Simulation summary

formula & system & functional & remark & initial-state In 1s binding-energy shift (relative to its element's mean in the defect-free film) [eV] & initial-state In 1s binding-energy shift (relative to the same atom without the defect) [eV] \\
\hline
amorphous InGaZnO4 & In atom (bonded to 6 O; 3.21 Å from the defect) at interstitial H (charge -1; as a hydroxyl; nearest metals Ga at 2.2 Å, Zn at 2.4 Å, Ga at 2.4 Å, In at 2.9 Å and Ga at 3.0 Å) & r²SCAN & not checked against measurements; a learned potential made the glass; metals trap two of the electrons, and in HSE06 such forms are almost never as stable as charge +1; includes a lasting rearrangement of the glass; without the cell's charged background, about 0.2 eV higher per unit of positive charge; with the core hole its sign may differ & 0.04 & -0.10 \\